First-principles data

* Sn2PbSrO6 (I-42m): hybrid DFT (HSE06) (remark: doubtful: the cell and its end members may not have kept one structure) energy of mixing ΔE_mix (reference states: SrSnO3 and PbSnO3, both in space group I4/mcm) -1.830 meV atom⁻¹